We ran r2SCAN+rVV10 on DyTcB2 (space group #62) and found that its ΔH_f is -0.65 eV per atom.
When Ru2TiSb (space group #139) is calculated with r2SCAN+rVV10 (remark: the magnetic order is undecided), the net spin moment is 0.24 μB/atom.
When CaMgPtO4 (space group Pnma) is calculated with r2SCAN meta-GGA, the computed energy band gap is 1.84 eV.
We ran HSE06 hybrid DFT on Cu2ZnBSe3Cl (space group #31) and found that its V/N is 20.4 Å³/atom.
We ran r2SCAN+rVV10 on Ag2Pb2Te3 (space group #166) and found that its computed minimum vertical gap between the valence and conduction bands is 1.03 eV.
When MgNi (space group P4/mmm) is calculated with r2SCAN meta-GGA, the bulk resistivity at room temperature is 4.3 micro-ohm cm.
When HfGeTe (space group #129) is calculated with HSE06, intrinsic part, bands filled at 300 K, the σ_SH (HSE06) is -245 ħ/e S/cm and the σ_SH (HSE06, spin ∥ spin current) is 53 ħ/e S/cm.
When TiGe2O6 (space group #65) is calculated with r2SCAN meta-GGA, the net spin moment is 0.00 μB/atom.